First-principles data

PBE0-D3(BJ)//ωB97X-D3(BJ) run on the gas-phase dissociative ionization e⁻ + ZrPh(OMe)3 → ZrPh(OMe)2⁺ (rearranged) + OCH3 + 2 e⁻ (remark: not checked against measurements) finished: thermodynamic threshold (T = 0 K) = 10.45 eV